Calculated properties

The reaction GeH3SiH3(g) → GeH2SiH3* + H* (dissociative adsorption) at the two atoms of one dimer (bare Ge and bare Ge) on clean Ge(001)-(2×1) surface (cell cross-section 2.56 nm² parallel to the surface) was studied in r2SCAN+rVV10 (remark: this method missed its lab check on barriers), where its activation barrier (from the adsorbed state) equals 0.55 eV, its transition-state energy (relative to the separated reactants) equals -0.06 eV, its reverse barrier equals 1.87 eV and its overall barrier (largest rise from any state to a later one) equals 0.55 eV.